According to LDA, trigonal ScCu2GaO4 (space group #164) has a hole conductivity effective mass (directional harmonic mean) of 1.287 m_0. At the HSE06 level, orthorhombic AlB3N4 (space group #44) shows a theoretical direct gap Eg,dir of 4.172 eV.